Simulation summary

Within r²SCAN, potassium scandium tetrafluoride (P2/c, #13) is found to have a volumetric mass density of 2.64 g/cm³ and an E$_{coh}$ per atom of 5.24 eV/atom.